At the HSE06 on r2SCAN geometries level, the recoil ejection of Br from the surface of initially bare Si(100), with buckled dimers (p(2×2)), then modified (added Br: 3.4 per nm²) (kick along the outward normal to the Br atom, which has 1 Br-Si bond to the surface and is outermost, 1.18 nm² cell at 0 K) (remark: the same calculation in r2SCAN missed its lab check on differences between elements' cohesive energies) shows a neutral Br removal energy at frozen geometry of 3.56 eV. According to HSE06 on r2SCAN geometries, the recoil ejection of NH3 from the surface of initially bare β-Si3N4(10-10), then modified (added HF: 6.8 per nm²) (centre-of-mass kick of NH3 away from the surface along its normal, not covalently bonded, N lying 0.69 Å below the highest atom, 1.32 nm² cell, 0 K) (remark: not checked against measurements) has an unrelaxed binding energy of NH3 (cost of removal as a neutral unit, all atoms fixed) of 0.47 eV. At the r²SCAN level, the recoil ejection of HfF4 from the surface of rearranged form of amorphous HfO2 with F, then modified (O replaced by 2 F: 2.5 per nm²) (kick along the outward normal to the group HfF4 as a whole with ligands that it shared with its neighbours, which has 1 Hf-F, 1 Hf-O and 3 F-Hf bonds to the surface and whose Hf lies 1.86 Å below the highest atom, 1.19 nm² cell at 0 K) (remark: not checked against measurements; a learned potential made the glass) shows an unrelaxed binding energy of HfF4 (cost of removal as a neutral unit, all atoms fixed) of 11.59 eV. According to r²SCAN, the recoil ejection of NH from the surface of AlN(10-10) with a single OH on each outermost Al and a single H on each outermost N (COM kick to NH along the outward normal, 3 N-Al bonds to slab, group's N at depth 2.25 Å from topmost atom, A_cell = 0.93 nm², T = 0 K) (remark: not checked against measurements) has an unrelaxed binding energy of NH (cost of removal as a neutral unit, all atoms fixed) of 7.98 eV.